When the (11-20) surface of FrLuS2 (space group P63/mmc) (6.0 Å film) is calculated with PET-MAD-S 1.6 (machine-learned potential), the surface energy γ is 0.6 J m-2.
We ran PET-OMAD-S (machine-learned potential) on the (101) surface of RhW (space group P4/mmm) (4.5 Å thin film) and found that its surface energy γ is 2.4 J m-2.
When the (10-11) surface of HfMgO3 (space group R-3) (8.7 Å thin film) is calculated with LDA, the theoretical minimum direct energy gap is 3.762 eV.
We ran BLYP on neutral interstitial Hf in Bi2Pd9Hf (space group P4/mmm) (24-atom supercell, elemental reference states) (remark: doubtful: it includes the strain energy of another functional's geometry) and found that its E_f is 7.9 eV.
We ran HSE on Zr3NiCu2Al3 (space group P-62m) and found that its density of electronic states g(E) within roughly 0.2 eV on either side of the Fermi level is 0.338 states/eV per atom.
We ran r²SCAN on the (100) surface of CaP3 (space group C2/m) (7.9 Å film) and found that its ⟨dNN⟩ is 2.325 Å, its slab thickness between the outermost nuclei is 6.523 Å and its min. internuclear distance is 2.064 Å.
We ran GGA-PBEsol on Ag on the Cu site in CuCa4 (space group Cc) (1 out of 6) and found that its density of electronic states g(E) within roughly 0.4 eV on either side of the Fermi level is 0.960 states/eV per atom.
When Cl on the C site in TlLu3C (space group Pm-3m) (1 out of 8) is calculated with GGA-PBEsol, the substitution energy E_sub is -0.4 eV.
We ran GGA-PBEsol on the (100) surface of Ni2Pt3Co3 (space group Immm) (3.6 Å thin film) and found that its surface energy γ is 2.5 J m-2.
When a neutral missing Te atom (site 2 of 2) in Y8CGe3Te4 (space group R-3m) (supercell of 32 atoms) is calculated with r²SCAN, the average outward displacement of the defect's nearest neighbors is 0.018 Å and the greatest distance moved by any host atom is 0.038 Å.
When Ti on the Zr site (site 1 of 2) in MoZrHfN3 (space group P-6m2) (1 out of 8) is calculated with HSE, the density of electronic states g(E) within roughly 0.4 eV on either side of the Fermi level is 0.416 states/eV per atom.
We ran r²SCAN on Ge on the Ga site in Ga2AgAsSe2 (space group I-4m2) (1 out of 10) and found that its lattice parameter along the a axis is 4.014 Å, its c is 18.21 Å, its ⟨dNN⟩ (dopant site, 4-fold coordination) is 2.522 Å and its atomic volume change ΔΩ/Ω0 is 0.953 %.
We ran GGA-PBEsol on the (311) surface of Pt3Ir (space group Pm-3m) (11.7 Å thin film) and found that its work function is 5.6 eV.
When Bi4As4Se8TeS3 (space group Pm) is calculated with MACE-MPA-0+D3(BJ) (machine-learned potential), the heat of formation is -0.3 eV atom⁻¹.
We ran MS2 on Al3GaAs2Sb2 (space group Pm) and found that its harmonic mean of the directional hole effective masses is 0.317 m0.
When FeSc5 (space group C2/m) is calculated with GGA-PBEsol, the density of electronic states g(E) within roughly 0.2 eV on either side of the Fermi level is 1.227 states/eV per atom.
When a neutral missing S atom (next to 1 Sc and 5 Y) in ScY4S5 (space group I4/mmm) (supercell of 50 atoms) is calculated with r2SCAN+SOC, the density of electronic states g(E) within roughly 0.4 eV on either side of the Fermi level is 0.464 states/eV per atom.
We ran r2SCAN-L on P on the C site (site 1 of 8) in NbZr3Si4C8 (space group Pm) (1 out of 16) (remark: doubtful: it includes the strain energy of another functional's geometry) and found that its substitution energy E_sub is 1.1 eV.
We ran HISS on Se on the Te site (4-fold site) in InAuTe2 (space group P21) (1 out of 16) and found that its theoretical widest gap in the density of states around EF is 0.930 eV and its theoretical energy separation between the highest filled and lowest empty states is 0.930 eV.
When As on the Se site in InCu2SeS2 (space group Cc) (1 out of 6) is calculated with PET-OMat-S (machine-learned potential), the substitution energy E_sub is 1.0 eV.
When Si on the Ga site in GaZnHf4 (space group P4/mcc) (1 out of 4) is calculated with r²SCAN, the substitution energy E_sub is -0.9 eV.
When Pt on the Ni site (next to 12 Ni) in Ni3Cr (space group P4/mmm) (1 out of 27) is calculated with MACE-MPA-0 (machine-learned potential), the substitution energy E_sub is -0.1 eV.
When Sb substituting for Mg in Mg2Cd3STe4 (space group Cm) (1 in 6) is calculated with HSE (remark: doubtful: it includes the strain energy of another functional's geometry), the substitution energy E_sub is 3.6 eV.
When the (100) surface of Y3CuO (space group Cmcm) (5.3 Å film) is calculated with r²SCAN, the work function is 2.8 eV.
We ran BEEF-vdW on a neutral Co-on-Pd antisite in Ni2PdCo3 (space group P-6m2) (54-atom supercell, elemental reference states) (remark: doubtful: it includes the strain energy of another functional's geometry) and found that its E_f is -0.8 eV.
We ran HSE on Ir5RhPt2Al8 (space group Fmmm) and found that its theoretical electronic band gap is 0.0 eV.
When Al3CuTi2 (space group P3m1) is calculated with LDA, the density of electronic states g(E) within roughly 0.4 eV on either side of the Fermi level is 0.722 states/eV per atom.
We ran r2SCAN+SOC on La substituting for Nb in beta-Nb2C (space group P-31m) (1 in 18) and found that its substitution energy E_sub is 3.6 eV.
We ran r2SCAN+D3(BJ) on Al substituting for Ga in Nb2GaC MAX phase (space group P63/mmc) (1 in 8) and found that its density of electronic states g(E) within roughly 0.4 eV on either side of the Fermi level is 0.372 states/eV per atom.
When PdTa5 (space group Cmmm) is calculated with r2SCAN-L, the density of electronic states g(E) within roughly 0.2 eV on either side of the Fermi level is 0.883 states/eV per atom.
We ran HISS on Nb4MoTa19C12 (space group P3m1) and found that its density of electronic states g(E) within roughly 0.4 eV on either side of the Fermi level is 0.225 states/eV per atom.
We ran GGA-PBEsol on P on the S site (site 1 of 6) in HgCd7S6Te2 (space group P3m1) (1 out of 18) and found that its substitution energy E_sub is 2.0 eV.